Q: What does ωB97M-V/C-PCM//B3LYP-D4 give for aqueous-phase silicon–nitrogen bond scission by two HF in silicon nitride modeled as the SiH(OH)2-NHSiH3 cluster (3 further explicit waters, etchant at 1 mol/L, its parts already together, associative path) (remark: this method missed its lab check; in ωB97M-V/SMD it lies below a neighboring minimum, so is no barrier from that side)?
A: The Gibbs free energy of TS2 (Si–N bond cleavage) relative to the separated reactants at 25 °C is -16.6 kJ mol⁻¹.

Q: What does LC-ωPBE-D3(BJ)/SMD//B3LYP-D4 give for the wet-etch step in which aqueous F⁻ breaks the Si-O bond of the SiO2 cluster model SiF3-OSi(OH)3 (no further explicit waters, etchant at 1 mol/L, associative path) (remark: this method missed its lab check; no saddle was found, so a constrained structure stands in for it; in ωB97M-V/SMD it lies below a neighboring minimum, so is no barrier from that side; with so few waters the separated reactants lie too high, so the etchant seems too reactive)?
A: The Gibbs free energy of TS2 (Si–O bond cleavage) relative to the separated reactants at 25 °C is 38.4 kJ mol⁻¹.

Task: estimate the r²SCAN-D4/SMD//B3LYP-D4 result for Si-H oxidation at an edge Si(OH)-H site of an H-terminated Si₁₀ cluster model of Si(100), by aqueous H2O2/HCl (3 further explicit waters, etchant at 1 mol/L, its parts already together, multistep oxidation) (remark: this method missed its lab check; in ωB97M-V/SMD it lies below a neighboring minimum, so is no barrier from that side).
Answer: G(TS2) − G(separated reactants) for H transfer at 25 °C 44.5 kJ mol⁻¹

Q: What does DLPNO-CCSD(T)/CBS//B3LYP-D4 plus ωB97M-V/SMD solvation give for the aqueous cleavage of the Si-O bond of Si(OSiH3)2F-OSiH3 (a cluster model of SiO2) by F⁻ (3 further explicit waters, etchant at 1 mol/L, associative path) (remark: this method missed its lab check; no saddle was found, so a constrained structure stands in for it)?
A: The Gibbs free energy of TS2 (Si–O bond cleavage) relative to the separated reactants at 25 °C is 78.5 kJ mol⁻¹.

Task: estimate the PBE0-D3(BJ)/SMD//B3LYP-D4 result for the aqueous cleavage of the Si-Si bond of SiH3-SiH3 (a cluster model of silicon) by NH2O⁻ (3 further explicit waters, etchant at 1 mol/L, associative path) (remark: this method missed its lab check; in ωB97M-V/SMD it lies below a neighboring minimum, so is no barrier from that side; the vibrations don't confirm a saddle).
Answer: Gibbs energy of the second transition state relative to the separated reactants (Si-O forms and Si-Si breaks, 25 °C) 48.4 kJ/mol

Task: estimate the ωB97M-V/C-PCM//B3LYP-D4 result for the aqueous oxidation of the Zn-Te bond of Zn(OH)(H2O)2-TeH (a cluster model of ZnTe) by H2O2 (3 further explicit waters, etchant at 1 mol/L, multistep oxidation) (remark: this method missed its lab check; probably too high, as this functional overestimates saddles with a long O-O bond; includes the metal's uptake of water; the metal may hold too few waters).
Answer: Gibbs free energy of TS2 (Te–O bond formation, Zn–Te and O–O bond cleavage, H transfer) relative to the separated reactants at 25 °C 83.4 kJ mol⁻¹

Task: estimate the LC-ωPBE-D3(BJ)/SMD//B3LYP-D4 result for the aqueous cleavage of the Si-O bond of Si(OH)2F-OSi(OH)3 (a cluster model of SiO2) by water (2 further explicit waters, in pure water, associative path) (remark: this method missed its lab check; in ωB97M-V/SMD it lies below a neighboring minimum, so is no barrier from that side).
Answer: G(TS2) − G(separated reactants) for H transfer at 25 °C 48.4 kJ mol⁻¹ and free energy of the H-transfer transition state TS3 relative to the isolated reactants at 25 °C 53.9 kJ mol⁻¹

Q: What does ωB97M-V/SMD//B3LYP-D4 give for HF attack on a Si(OH)2F-OSi(OH)3 cluster representing SiO2 with Si–O bond rupture in aqueous medium (1 further explicit water, etchant at 1 mol/L, associative path) (remark: this method missed its lab check; in ωB97M-V/SMD it lies below a neighboring minimum, so is no barrier from that side)?
A: The G(TS2) − G(separated reactants) for H transfer at 25 °C is 25.9 kJ mol⁻¹.